two-atom system of uncharged Sb and Ba in free space, lowest electronic state found, head-on collision, by centre-of-mass energy by scalar-relativistic LDA (remark: not checked against measurements) => classical turning point at 1 eV 2.230 Å, classical turning point at 3 eV 2.121 Å, classical turning point at 10 eV 1.904 Å, classical turning point at 30 eV 1.634 Å, classical turning point at 100 eV 1.305 Å, classical turning point at 300 eV 1.016 Å
gas-phase dissociative ionization e⁻ + BHMeCl → BMeCl⁺ + H + 2 e⁻ by r2SCAN-D4//ωB97X-D3(BJ) (remark: not checked against measurements) => 0 K thermochemical limit for the reaction 10.99 eV
V_O+2H near the interface of a-SiO2 on a-InGaZnO4 (model 2), 1.7 Å into the amorphous SiO2 from interface 1 by HISS (remark: one site in one model; shallow levels aren't counted; the passivant doesn't stay bonded at the defect; includes a wider rearrangement of the stack; its depth differs with its charge) => stable charge state at the a-InGaZnO4 VBM 4 e, equilibrium defect charge in the n-type limit, EF = EC of amorphous InGaZnO4 0.00 e
gas-phase dissociative ionization e⁻ + SiCpCl2 → SiCpCl⁺ + Cl + 2 e⁻ by B2GP-PLYP-D3(BJ)//ωB97X-D3(BJ) (remark: not checked against measurements) => 0 K thermochemical limit for the reaction 10.64 eV
bilayer of MoSSe (S-Mo-Se from the bottom) on MoSe2 midway between AbA BcB and AbA CaC stacking, sites lettered from the bottom, anions in capitals, strained to a common lattice by rev-vdW-DF2 in Quantum ESPRESSO on VASP's geometries (remark: not checked against measurements; sensitive to the choice of valence shells) => total energy minus that of the AbA BcB stacking sequence 18.91 meV per unit cell
amorphous InGaZnO4 with 6.9 OH/nm², reaction BuSH → SBu* + H* (by S-H scission; BuSH = butanethiol), 1.16 nm² cell, gas at 10 Pa by transition-state theory on HSE06-D3(BJ)//r2SCAN+rVV10 (remark: r2SCAN+rVV10 missed its lab check on sticking probabilities; a lower path may exist; one patch of a glass that a learned potential made; the product can fall back, so it assumes a further step that takes 1 s; the slab has a lower form; with estimated vibrations) => log10 of the site-normalised net rate (s⁻¹) at 150 °C, parallel reactions not considered 3.4, log10 of the site-normalised net rate (s⁻¹) at 250 °C, parallel reactions not considered 2.5, log10 of the site-normalised net rate (s⁻¹) at 350 °C, parallel reactions not considered 0.5, log10 of the site-normalised net rate (s⁻¹) at 450 °C, parallel reactions not considered -1.5
hydroxylated ZrO2(-111) in the monoclinic phase, with 4.5 bridging OH/nm², reaction O-H* + HfCpCl3 → O-HfCl3* + CpH (HfCpCl3 = trichloro(cyclopentadienyl)hafnium), 1.33 nm² cell, gas at 10 Pa by transition-state theory on HSE06-D3(BJ)//r2SCAN+rVV10 (remark: r2SCAN+rVV10 missed its lab check on sticking probabilities; a higher saddle may lie on the way; includes a rearrangement of the surface) => Ea(from adsorbed state, 250 °C) in the Arrhenius rate law 0.99 eV, log10 of the rate constant from the adsorbed state in s⁻¹ at 250 °C 4.0
initially clean asymmetric-dimer Si(100)-p(2×2) with HF added to a coverage of 0.8 × 10¹⁴ cm⁻², recoil ejection of SiF from the surface, kick along the outward normal to the group SiF as a whole, which has 3 Si-Si bonds to the surface and whose Si lies 1.49 Å below the highest atom, 1.18 nm² cell at 0 K by PBEsol on r2SCAN geometries (remark: the same calculation in r2SCAN missed its lab check on differences between elements' cohesive energies) => neutral SiF removal energy at frozen geometry 6.10 eV
gas-phase reaction BiMe2(CF3) → BiMe2 + CF3 by ωB97M(2)//PBE0-D3(BJ) (remark: not checked against measurements) => bond dissociation enthalpy, ΔH_298 227.5 kJ mol⁻¹
Ta segregant at the coincidence interface between Cu(111) and β-Si3N4(0001), substituting on the most compressed Cu site, one solute atom per 0.50 nm², matched at 9:1 surface cells, rotated by 0°, Si3N4 strained by -0.3% and -0.3% by r2SCAN (remark: not checked against measurements; an idealized interface, with no sites tried inside the Si3N4) => solute binding energy relative to a substitutional site in bulk Cu, negative if bound 0.18 eV
amorphous phase of In-Ga-Zn-O with 1:3:2 cation stoichiometry, O atom (neighbours Ga at 1.85 Å (which has 4 O), Zn at 1.90 Å (4 O), Ga at 2.09 Å (5 O); 3.48 Å from the defect) at an O vacancy (charge +2; the missing O was bonded to 3 Ga; nearest metals Ga at 1.7 Å, Ga at 1.9 Å, Zn at 3.1 Å, Zn at 3.3 Å and Ga at 3.4 Å), 1 eV broadening, energy scale calibrated to ZnO's measured peak by r2SCAN with a full core hole (remark: not checked against measurements; a learned potential made the glass; includes a lasting rearrangement of the glass) => σ_peak (O K-edge absorption, 1st of 3 peaks) 1.02 Mb, O K-edge XAS peak cross-section (peak 2 of 3) 1.03 Mb, O K-edge XAS peak height (absolute cross section, 3rd of 3 peaks) 0.41 Mb
gas-phase fragmentation of the SiF3⁻ anion to F⁻ and neutral SiF2 by ωB97M-V//ωB97X-D3(BJ) (remark: not checked against measurements) => fragmentation energy at 0 K 3.48 eV
NEt3 adsorbed on bare TiN(100), coverage 0.86 per nm², intact by vdW-DF2 (remark: the same calculation in r2SCAN+rVV10 missed its lab check) => adsorption energy, negative when adsorption is favourable -0.75 eV
SiO2 (space group P3121), α-quartz structure, in tension along [10-11], other stresses relaxed by r2SCAN (remark: the indices depend on the axes' setting, which may be turned 180° about c from the usual one) => transverse strain perpendicular to the loading direction and to [-12-10] at 12.5% tensile strain -3.7 %, transverse strain perpendicular to the loading direction and to [-12-10] at 15% tensile strain -4.6 %, transverse strain perpendicular to the loading direction and to [-12-10] at 17.5% tensile strain -5.3 %, transverse strain perpendicular to the loading direction and to [-12-10] at 20% tensile strain -5.9 %, transverse strain perpendicular to the loading direction and to [-12-10] at 22.5% tensile strain -6.5 %, transverse strain perpendicular to the loading direction and to [-12-10] at 25% tensile strain -7.0 %
4H-silicon carbide, Co(i) center, 4H polytype, charge +1, spin 1, about C3v symmetry, nucleus: C with 4 Si at 1.89 to 1.95 Å and 1 Co at 2.29 Å, 2.29 Å from the atom with the most spin, mean of 3 alike by r2SCAN on HSE06 geometries (remark: in a test radical the isotropic part was over 25% off the all-electron value) => carbon-13 contact hyperfine coupling 22.7 MHz, anisotropic ¹³C HFC A_aniso (A∥ = A_iso + 2A_aniso) 3.52 MHz
a-In2O3, In atom (bonded to 6 O at 2.08 to 2.37 Å), defect-free, quenched sample 1 by r2SCAN (remark: such values missed their lab check, which had only other elements; a learned potential made the glass) => ¹¹⁵In NQCC (C_Q) -195 MHz, EFG asymmetry parameter η 0.74
HfZrO4 (space group Pc), F on O's site next to interstitial H, polar orthorhombic phase, Hf and Zr in alternate (001) planes, charge -2, on the O site with 2 Zr at 2.04 to 2.16 Å and 1 Hf at 2.13 Å, atom: F with 1 Hf at 2.18 Å, 2 Zr at 2.24 to 2.33 Å and 5 O at 2.52 to 2.72 Å, part of the defect by r2SCAN ΔSCF (remark: such values missed their lab check, which had only other elements) => F 1s BE shift referenced to the fluorine-on-oxygen defect with charge +1 -0.85 eV, initial-state contribution to the F 1s core-level shift relative to substitutional F on the O site in charge state +1 -0.77 eV, final-state component of the F 1s CLS (vs. F_O with q = +1) -0.08 eV
the gas-phase ion-pair formation e⁻ + Me2SO2 → CH3SO2⁻ + CH3⁺ + e⁻, parent molecule: dimethyl sulfone by B2GP-PLYP-D3(BJ)//ωB97X-D3(BJ) (remark: not checked against measurements) => 0 K thermochemical limit for the reaction 10.30 eV
w-AlN:Sc with Sc at 33.3% of cation sites, filling adjacent (0001) cation layers successively, stress-free, Al32Sc16N48 cell, single domain by r2SCAN+rVV10 => C11 314 GPa, C12 127 GPa, C13 126 GPa, C33 270 GPa, C44 71 GPa
amorphous phase of In-Ga-Zn-O with 1:1:2 cation stoichiometry, O atom (bonded to 1 In, 1 Ga and 2 Zn; 3.03 Å from the defect) at an O vacancy holding two H (charge 0; as two H on metals; the missing O was bonded to 2 In and 2 Zn; nearest metals Zn at 2.1 Å, Zn at 2.2 Å, In at 2.2 Å, In at 2.5 Å and Zn at 3.5 Å) by r2SCAN (remark: such values missed their lab check; a learned potential made the glass) => ¹⁷O quadrupolar coupling constant C_Q 3.84 MHz, EFG asymmetry parameter η 0.53
two-atom system of uncharged O and Pb in free space, lowest electronic state found, classical scattering by the repulsive part of the potential, by centre-of-mass energy by scalar-relativistic CCSD(T) (remark: not checked against measurements) => elastic momentum-transfer cross section Qm at 100 eV 3.36 Å², elastic momentum-transfer cross section Qm at 300 eV 2.03 Å², elastic momentum-transfer cross section Qm at 1000 eV 1.03 Å²
wurtzite GaN with 8.33% Lu on the cation sublattice, (0001) film at +2% biaxial strain, one quasi-random Ga44Lu4N48 cell, single domain by PBEsol (remark: not checked against measurements) => stress-form piezoelectric constant (e33) 1.35 C/m2, stress-form piezoelectric constant (e31) -0.31 C/m2, stress-form piezoelectric constant (e15) -0.18 C/m2, substrate-clamped piezoelectric coefficient (e31,f) -0.76 C/m2
amorphous Si3N4 with 4.3 NH2 and 4.3 NH per nm², reaction N-H* + Ru(cymene)(chd) → N-Ru(cymene)(chd·H)* (Ru(cymene)(chd) = (1,3-cyclohexadiene)(p-cymene)ruthenium) at a full inhibitor layer of acetylacetone (enol) (bound by Hacac + NH2* → C5H7O2* + NH3; 3.4 per nm²), 1.16 nm² cell, gas at 10 Pa by transition-state theory on r2SCAN+rVV10 (remark: not checked against measurements; from a constrained structure, not a true saddle; its edge-sharing tetrahedra may be unusually reactive; one patch of a glass that a learned potential made; the slab has a lower form; with estimated vibrations) => log10 of the prefactor of the reaction from the adsorbed state in s⁻¹ at 250 °C 14.2, log10 of the rate constant from the adsorbed state in s⁻¹ at 250 °C -42.0
reaction Ta(NH2)Cp(CO)* → Ta(NH2)(Cp)* + CO* on N-terminated ε-TaN(10-11) by harmonic transition-state theory on rev-vdW-DF2 (remark: this method missed its lab check on barriers) => log10 kf(200 °C) in s⁻¹ -4.1, log10 kf(300 °C) in s⁻¹ -1.1, log10 kf(400 °C) in s⁻¹ 1.1, log10 of the reverse reaction rate per site in s⁻¹ at unit coverages and 300 °C 5.1
gas-phase dissociative ionization e⁻ + ZrCl(OMe)2 → Zr(OMe)2 + Cl⁺ + 2 e⁻ by r2SCAN-D4//ωB97X-D3(BJ) (remark: not checked against measurements; a ground state's spin is unsure) => 0 K thermochemical limit for the reaction 18.56 eV
gas-phase abstraction from HfCl4 by atomic hydrogen to form HfCl3 and HCl by ωB97X-D3(BJ) => molar reaction entropy ΔrS at T = 298 K and p = 1 bar 51.5 J/(mol K), ΣZPE(products) − ΣZPE(reactants) 13.5 kJ mol⁻¹
clean RuAl(110) surface, etch step HF(g) → F (on 1 Al) + H (on 1 Al and 2 Ru) (HF breaking its H-F bond), 1.00 nm² cell by r2SCAN+rVV10 (remark: not checked against measurements; r2SCAN+rVV10's magnetism here may be an artefact) => reaction barrier with respect to the adsorbed reactant 0.25 eV, ΔETS (relative to the separated reactants) -0.10 eV, transition-state energy relative to the final state, ETS − EFS 1.72 eV
alpha-Al2O3 (space group R-3c), Hf on Al's site, neutral, 1 unpaired electron by HSE06 (partly with r2SCAN force constants) + T-matrix (remark: not checked against measurements; leaves out scattering by the defect's spin or reorientation; the force constants are rough) => frequency of resonant phonon scattering 2.9 THz
(010) surface of NiSi (indexed in Pnma with b as the shortest axis), initially clean, following adsorption of 14.2 chlorine atoms per nm², 1.13 nm² cell by RPBE//r2SCAN+rVV10 (remark: a rebuilt layer, which a real surface needn't reach; the starting surface has a lower form) => Φ 4.51 eV, Δφ vs. the unmodified surface -0.04 eV
H-containing amorphous SiBCN (8 at.% H, simulated as Si28B24N54C8H10), one Ar atom, at one cell's lowest site, centred 2.57 Å from the nearest atom of the undisturbed glass, closest contact Ar to H 2.59 Å by r2SCAN on r2SCAN+rVV10 geometries (remark: not checked against measurements; the glass is a bond-switching model) => dissolution energy (referenced to the free gas, negative if favorable) 0.13 eV
copper (space group Fm-3m), suspended (110)-oriented film, 0.76 nm in thickness,, 6 atomic layers, 300 K, current along [001] by RPBE on rescaled r2SCAN geometries (remark: not checked against measurements) => conductance per unit width in the ballistic limit 9.84 G₀/nm, ballistic Landauer conductance per cross-sectional area G/A 0.979 ×10¹⁵ S/m², ballistic conductance per unit area normalised by its bulk value 0.931, fraction of bulk conductivity at the same constant scattering time 0.766
SiO on the Si-terminated (110) surface of Mo3Si by detailed balance with unit sticking on r2SCAN+rVV10//rev-vdW-DF2 (remark: the same calculation in rev-vdW-DF2 missed its lab check on binding energies) => log10(k_des/s⁻¹) at 200 °C -16.1, log10(k_des/s⁻¹) at 300 °C -10.5, log10(k_des/s⁻¹) at 400 °C -6.5